## Bi2 S1 Se1 Te1 (R3m), two-dimensional (2D) nanosheet, 3 layers
HSE06@PBE results
computed band gap: 0.5 eV